PET-OMat-S (machine-learned potential) predicts that ordered Al₀.₂₅Ga₀.₇₅Sb (space group P4̄3m, no. 215) has a volume of 30 Å^3/atom.
PET-MAD-S 1.6+D3(BJ) (machine-learned potential) predicts that ordered CdZnSi₀.₅Ge₀.₅S₄ (space group C2/m, no. 12) has a volume of 19 Å^3/atom.